V<sub>2</sub>TcO<sub>6</sub> (C2/m) by r2SCAN => calculated band gap 0.00 eV
RbLaEuF6 (P3) by r2SCAN => density 5.74 g/cm³, energy above competing phases 3 meV/atom, cohesive energy 5.38 eV/atom
Ca3MgSn2 (I-42d) by r2SCAN => formation energy -0.62 eV/atom
selenium dibromide (SeBr<sub>2</sub>) (Pbcn) by r2SCAN+D4 => density 4.35 g/cm³